DFT results

crystal & space group & case & theory & remark & result \\
\hline
Sn$_{3}$SSe$_{5}$ & - & sheet, biaxial in-plane strain ε = +2% & revPBE & - & direction-averaged hole mass m$_{h}$ (harmonic mean) 0.402 mₑ \\
In$_{5}$AlN$_{6}$ & P31m, No. 157 & - & LDA & doubtful: the gap is so narrow that the bands may be inverted & direction-averaged hole mass m$_{h}$ (harmonic mean) 0.137 mₑ \\
ordered Ba$_{0.5}$Sr$_{0.5}$HfO$_3$ & Fm$\bar{3}$m, No. 225 & - & PBE & doubtful & direction-averaged hole mass m$_{h}$ (harmonic mean) 1.169 mₑ \\
Ag$_{2}$HgSiTe$_{4}$ & I$\bar{4}$2m, No. 121 & - & r2SCAN & doubtful: the gap is so narrow that the bands may be inverted & direction-averaged hole mass m$_{h}$ (harmonic mean) 0.094 mₑ \\
Mo3WSe8 & Pmm2 & - & r²SCAN+rVV10 & - & direction-averaged hole mass m$_{h}$ (harmonic mean) 0.845 mₑ \\
H-LaBO$_{3}$ & - & +1% [001] uniaxial strain & PBE+D3 & - & direction-averaged hole mass m$_{h}$ (harmonic mean) 1.443 mₑ; elastic strain energy 0.289 meV atom⁻¹; stress along the uniaxial loading direction (positive for tension) 0.687 GPa \\
MgSnO2 & P4mm & - & PBE+D3(BJ) & - & direction-averaged hole mass m$_{h}$ (harmonic mean) 1.110 mₑ \\
Na$_{3}$Ag$_{3}$O$_{2}$I$_{2}$ & P$\bar{4}$m2, No. 115 & +2% (001) biaxial strain & PBEsol & doubtful & direction-averaged hole mass m$_{h}$ (harmonic mean) 1.258 mₑ \\
YInF$_{6}$ & P4/mmm, No. 123 & (110) biaxial strain, ε$_{∥}$ = +1.5%, ε$_{⊥}$ = 0 & r²SCAN+SOC & doubtful & direction-averaged hole mass m$_{h}$ (harmonic mean) 3.666 mₑ \\
BaMgTi2O6 & Pmm2 & - & rSCAN & doubtful & direction-averaged hole mass m$_{h}$ (harmonic mean) 1.605 mₑ \\
CsBSe3 & P21/c & -1% uniaxial strain along [010] & PBEsol & doubtful & direction-averaged hole mass m$_{h}$ (harmonic mean) 1.027 mₑ \\
SnMgS$_{2}$ & P4mm, No. 99 & - & rev-vdW-DF2 & - & direction-averaged hole mass m$_{h}$ (harmonic mean) 0.732 mₑ \\
MgHgS$_{2}$ & P$\bar{4}$m2, No. 115 & - & PBE & - & direction-averaged hole mass m$_{h}$ (harmonic mean) 0.370 mₑ \\
Ga$_{4}$P$_{3}$As & Cm, No. 8 & -3% [010] uniaxial strain & PBE & - & direction-averaged hole mass m$_{h}$ (harmonic mean) 0.170 mₑ; elastic strain energy 8.189 meV atom⁻¹; stress along the uniaxial loading direction (positive for tension) -4.028 GPa \\
Li$_{3}$Cl$_{2}$F & I4/mmm, No. 139 & - & revPBE & doubtful & direction-averaged hole mass m$_{h}$ (harmonic mean) 1.089 mₑ \\
Sc4In3N7 & C2/m & +1% uniaxial strain along [010] & PBE & - & direction-averaged hole mass m$_{h}$ (harmonic mean) 0.473 mₑ; elastic strain energy 0.832 meV atom⁻¹; stress along the uniaxial loading direction (positive for tension) 2.173 GPa \\